{"formula": "Ca3Au2Zn", "sg": "P4/mmm", "xc": "DFT-r2SCAN", "reflectivity at 450 nm [%]": 40, "reflectivity at 550 nm [%]": 46, "reflectivity at 633 nm [%]": 72, "reflectivity at 650 nm [%]": 75}
{"formula": "NiRh4Pt3", "sg": "I4/mmm", "xc": "DFT-r2SCAN", "reflectivity at 450 nm [%]": 73, "reflectivity at 550 nm [%]": 77, "reflectivity at 633 nm [%]": 78, "reflectivity at 650 nm [%]": 78}
{"formula": "ScTiGa2", "sg": "P4/mmm", "xc": "DFT-r2SCAN", "reflectivity at 450 nm [%]": 49, "reflectivity at 550 nm [%]": 46, "reflectivity at 633 nm [%]": 47, "reflectivity at 650 nm [%]": 49}
{"formula": "pyrochlore gadolinium iridate", "xc": "DFT-r2SCAN", "reflectivity at 450 nm [%]": 20, "reflectivity at 550 nm [%]": 16, "reflectivity at 633 nm [%]": 12, "reflectivity at 650 nm [%]": 11}
{"formula": "Pt5AgZn4", "sg": "P4/mmm", "xc": "DFT-r2SCAN", "reflectivity at 450 nm [%]": 54, "reflectivity at 550 nm [%]": 58, "reflectivity at 633 nm [%]": 60, "reflectivity at 650 nm [%]": 61}
{"formula": "Zr6CuZn5", "sg": "Immm", "xc": "DFT-r2SCAN", "reflectivity at 450 nm [%]": 50, "reflectivity at 550 nm [%]": 56, "reflectivity at 633 nm [%]": 55, "reflectivity at 650 nm [%]": 54}
{"formula": "Ti8Al4CO3", "sg": "P-3m1", "xc": "DFT-r2SCAN", "reflectivity at 450 nm [%]": 48, "reflectivity at 550 nm [%]": 53, "reflectivity at 633 nm [%]": 54, "reflectivity at 650 nm [%]": 55}
{"formula": "YNb2Ru5B2", "sg": "Cmmm", "xc": "DFT-r2SCAN", "reflectivity at 450 nm [%]": 57, "reflectivity at 550 nm [%]": 56, "reflectivity at 633 nm [%]": 56, "reflectivity at 650 nm [%]": 56}
{"formula": "Pd5In2Ge", "sg": "Pbam", "xc": "DFT-r2SCAN", "reflectivity at 450 nm [%]": 47, "reflectivity at 550 nm [%]": 54, "reflectivity at 633 nm [%]": 57, "reflectivity at 650 nm [%]": 57}
{"formula": "PdCu4Ge", "sg": "C2/m", "xc": "DFT-r2SCAN", "reflectivity at 450 nm [%]": 54, "reflectivity at 550 nm [%]": 59, "reflectivity at 633 nm [%]": 66, "reflectivity at 650 nm [%]": 68}
{"formula": "Ca4Pt3Ag", "sg": "Pmm2", "xc": "DFT-r2SCAN", "reflectivity at 450 nm [%]": 49, "reflectivity at 550 nm [%]": 46, "reflectivity at 633 nm [%]": 54, "reflectivity at 650 nm [%]": 54}
{"formula": "La5Au3", "sg": "P6_3/mcm", "xc": "DFT-r2SCAN", "reflectivity at 450 nm [%]": 58, "reflectivity at 550 nm [%]": 67, "reflectivity at 633 nm [%]": 70, "reflectivity at 650 nm [%]": 70}
{"formula": "SrAu4In6", "sg": "I-42m", "xc": "DFT-r2SCAN", "reflectivity at 450 nm [%]": 69, "reflectivity at 550 nm [%]": 73, "reflectivity at 633 nm [%]": 73, "reflectivity at 650 nm [%]": 73}
{"formula": "Y3Au7Ga4", "sg": "C2/m", "xc": "DFT-r2SCAN", "reflectivity at 450 nm [%]": 53, "reflectivity at 550 nm [%]": 57, "reflectivity at 633 nm [%]": 61, "reflectivity at 650 nm [%]": 61}
{"formula": "MgIn2Sn6", "sg": "C2/m", "xc": "DFT-r2SCAN", "reflectivity at 450 nm [%]": 59, "reflectivity at 550 nm [%]": 49, "reflectivity at 633 nm [%]": 46, "reflectivity at 650 nm [%]": 46}
{"formula": "ZrAuGe2", "sg": "P4/nmm", "xc": "DFT-r2SCAN", "reflectivity at 450 nm [%]": 59, "reflectivity at 550 nm [%]": 57, "reflectivity at 633 nm [%]": 60, "reflectivity at 650 nm [%]": 61}
{"formula": "CrMnCo2", "sg": "I4/mmm", "xc": "DFT-r2SCAN", "reflectivity at 450 nm [%]": 62, "reflectivity at 550 nm [%]": 59, "reflectivity at 633 nm [%]": 59, "reflectivity at 650 nm [%]": 59}
{"formula": "Y2ScAuC", "sg": "P4/mmm", "xc": "DFT-r2SCAN", "reflectivity at 450 nm [%]": 40, "reflectivity at 550 nm [%]": 38, "reflectivity at 633 nm [%]": 45, "reflectivity at 650 nm [%]": 46}
{"formula": "SrAlGe", "sg": "P-6m2", "xc": "DFT-r2SCAN", "reflectivity at 450 nm [%]": 40, "reflectivity at 550 nm [%]": 40, "reflectivity at 633 nm [%]": 31, "reflectivity at 650 nm [%]": 29}
{"formula": "K3Zn4F12", "sg": "Im-3m", "xc": "DFT-r2SCAN", "reflectivity at 450 nm [%]": 1, "reflectivity at 550 nm [%]": 0.0, "reflectivity at 633 nm [%]": 1, "reflectivity at 650 nm [%]": 0.0}
{"formula": "Sc2PtSn", "sg": "P21/m", "xc": "DFT-r2SCAN", "reflectivity at 450 nm [%]": 45, "reflectivity at 550 nm [%]": 52, "reflectivity at 633 nm [%]": 55, "reflectivity at 650 nm [%]": 55}
{"formula": "V4CP2N", "sg": "P-3m1", "xc": "DFT-r2SCAN", "reflectivity at 450 nm [%]": 50, "reflectivity at 550 nm [%]": 55, "reflectivity at 633 nm [%]": 53, "reflectivity at 650 nm [%]": 54}
{"formula": "Fe3Rh4Ga", "sg": "P4/mmm", "xc": "DFT-r2SCAN", "reflectivity at 450 nm [%]": 57, "reflectivity at 550 nm [%]": 55, "reflectivity at 633 nm [%]": 56, "reflectivity at 650 nm [%]": 56}
{"formula": "BaLaNi4Si2", "sg": "P-6m2", "xc": "DFT-r2SCAN", "reflectivity at 450 nm [%]": 45, "reflectivity at 550 nm [%]": 51, "reflectivity at 633 nm [%]": 53, "reflectivity at 650 nm [%]": 53}
{"formula": "W2MnB2", "sg": "Immm", "xc": "DFT-r2SCAN", "reflectivity at 450 nm [%]": 50, "reflectivity at 550 nm [%]": 55, "reflectivity at 633 nm [%]": 58, "reflectivity at 650 nm [%]": 58}
{"formula": "CaCuAl2", "sg": "Cmcm", "xc": "DFT-r2SCAN", "reflectivity at 450 nm [%]": 55, "reflectivity at 550 nm [%]": 54, "reflectivity at 633 nm [%]": 52, "reflectivity at 650 nm [%]": 52}
{"formula": "Sc2Ga2Al", "sg": "P4/mbm", "xc": "DFT-r2SCAN", "reflectivity at 450 nm [%]": 49, "reflectivity at 550 nm [%]": 49, "reflectivity at 633 nm [%]": 53, "reflectivity at 650 nm [%]": 54}
{"formula": "Ca5AuSi2", "sg": "I4/mcm", "xc": "DFT-r2SCAN", "reflectivity at 450 nm [%]": 49, "reflectivity at 550 nm [%]": 41, "reflectivity at 633 nm [%]": 40, "reflectivity at 650 nm [%]": 41}
{"formula": "Y3Cu7Al2", "sg": "R-3m", "xc": "DFT-r2SCAN", "reflectivity at 450 nm [%]": 41, "reflectivity at 550 nm [%]": 61, "reflectivity at 633 nm [%]": 66, "reflectivity at 650 nm [%]": 66}
{"formula": "ScPd2Si3", "sg": "C2/m", "xc": "DFT-r2SCAN", "reflectivity at 450 nm [%]": 46, "reflectivity at 550 nm [%]": 49, "reflectivity at 633 nm [%]": 51, "reflectivity at 650 nm [%]": 51}
{"formula": "Sc9Mg5Ni4", "sg": "P4/mmm", "xc": "DFT-r2SCAN", "reflectivity at 450 nm [%]": 53, "reflectivity at 550 nm [%]": 51, "reflectivity at 633 nm [%]": 49, "reflectivity at 650 nm [%]": 50}
{"formula": "GeIrO4", "sg": "Cmmm", "xc": "DFT-r2SCAN", "reflectivity at 450 nm [%]": 21, "reflectivity at 550 nm [%]": 16, "reflectivity at 633 nm [%]": 11, "reflectivity at 650 nm [%]": 11}